DFT results

| Formula | Symmetry | Case | Functional | Remark | Density of states within about 0.2 eV of the Fermi level [states/eV per atom] |
|---|---|---|---|---|---|
| NbTi3C4 | No. 47 | ε_biax = -2.4% in the (001) plane | LDA | doubtful: the k-mesh, or the interpolation on it, may be too coarse | 0.248 |